Calculations on interstitial silicon in 3C-SiC (3C polytype, charge +3, spin 1/2, about C3v symmetry, nucleus: C with 4 Si at 1.87 to 1.89 Å, 6.45 Å from the atom with the most spin, mean of 6 alike) with r²SCAN on HSE06 geometries (remark: the cell is far too small for this state; in a test radical the isotropic part was over 25% off the all-electron value) yield an A<sub>iso</sub>(¹³C) of 16.1 MHz and an axial component b of the carbon-13 hyperfine tensor (A∥ = a + 2b) of -0.01 MHz.